Computed values

| formula | symmetry | system | functional | remark | energy of formation [eV per atom] | measured |
|---|---|---|---|---|---|---|
| ordered Na0.75Li0.25S | Amm2, no. 38 | - | hybrid DFT (HSE06) | - | -0.87 | - |
| NbSe | P4/nmm, no. 129 | - | DFT (LDA) | doubtful: it relaxed to a cell whose proportions differ from the given one's by over 8% | -0.64 | - |
| CuSF | C2/m | - | DFT (LDA) | doubtful: it includes the strain energy of another functional's geometry | -0.82 | - |
| C18H16Se2 | P21/c | - | r²SCAN+D3(BJ) | - | -0.05 | - |
| Sc5GaN6 | P4/mmm, no. 123 | - | DFT (PBEsol) | - | -1.74 | - |
| ordered Ge1.5SnSi0.5N4 | Pm, no. 6 | - | PET-MAD-S 1.6 (machine-learned potential) | - | -0.16 | - |
| La2Co4SiGeN2 | Amm2 | spins ferromagnetic | BEEF-vdW | doubtful: it includes the strain energy of another functional's geometry | -0.62 | - |
| Cs2AuAs | Cmcm, no. 63 | - | SG4 | - | -0.42 | - |
| MnCoSi | I4mm, no. 107 | - | DFT (PBEsol) | - | -0.38 | - |
| TiVCr2N4 | Pmmm | - | DFT (r2SCAN) | - | -1.17 | - |
| TeO2 | C2/c, no. 15 | - | rev-vdW-DF2 | - | -1.16 | TeO2 (P41212): formation enthalpy -77.3 kcal/mol (298 K) |
| Zr2CoSb | P2_1/m, no. 11 | - | DFT (r2SCAN) | - | -0.57 | - |
| LuNbO4 | I4_1/amd, no. 141 | - | vdW-DF-C09 | doubtful: it includes the strain energy of another functional's geometry | -3.22 | - |
| Mn3FeHg2Al2 | Fmmm, no. 69 | - | hybrid DFT (HSE06) | doubtful | -0.02 | - |
| BaGeBi2 | Cmcm, no. 63 | - | DFT (LDA) | - | -0.46 | - |
| TaRu4Al3 | Cmmm | - | DFT (PBEsol) | - | -0.69 | - |
| Mn3FeNi4 | I4/mmm, no. 139 | - | SevenNet-0 (machine-learned potential) | doubtful: it relaxed to a cell whose proportions differ from the given one's by over 8% | -0.01 | - |
| Mn2Fe5Pd3 | P2/m, no. 10 | - | hybrid DFT (HSE06) | doubtful | -0.18 | - |
| Mn2PdFe9 | P4/mmm, no. 123 | - | SevenNet-l3i5 (machine-learned potential) | - | -0.02 | - |
| PtZn2Sn | P63/mmc | - | DFT (PBEsol) | - | -0.22 | - |
| AgPd2Zn | Fm-3m, no. 225 | input cell with Fm-3m symmetry | r²SCAN+SOC | - | -0.32 | - |
| C7H5As | Pc | - | rev-vdW-DF2 | doubtful: it includes the strain energy of another functional's geometry | 0.31 | - |
| HfTaSi2C4 | P3m1, no. 156 | - | LAK | - | -0.10 | - |
| MnFe14Al | Cmmm | - | MACE-MPA-0 (machine-learned potential) | - | -0.03 | - |
| Ge2TiSiO8 | Pmmm, no. 47 | - | DFT (r2SCAN) | - | -2.46 | - |
| ScGeSbS4 | R3m | - | r²SCAN+rVV10 | - | -0.95 | - |
| MnFeB8 | P2/m, no. 10 | - | SCAN | doubtful: it includes the strain energy of another functional's geometry | -0.17 | - |
| NbMn2Fe | P4/mmm, no. 123 | - | hybrid DFT (HSE06) | doubtful: it includes the strain energy of another functional's geometry | 0.59 | - |
| RbGdSeS | P2/m, no. 10 | - | hybrid DFT (HSE06) | - | -1.96 | - |
| Pd2AuTl | Pm-3m, no. 221 | - | DFT (PBEsol) | - | -0.14 | - |
| Sr2SnH8 | C2/m, no. 12 | - | MACE-MPA-0 (machine-learned potential) | - | -0.17 | - |
| SrMgSSe | R3m | - | DFT (PBEsol) | - | -1.69 | - |